defect chalcopyrite cadmium indium telluride by r²SCAN → density 5.56 g/cm³, energy above competing phases -18 meV/atom, cohesive energy 2.65 eV/atom [experiment: density 5.9 g/cm³ (defect chalcopyrite)]